First-principles data

silver copper sulfide (AgCuS) in No. 63, biaxial ε_∥ = -1.5%, (001) plane by GGA-PBEsol (remark: doubtful: it relaxed to a cell whose proportions differ from the given one's by over 8%; without LO-TO splitting) -> highest phonon wavenumber at q = 0 (without LO–TO splitting) 350 cm^-1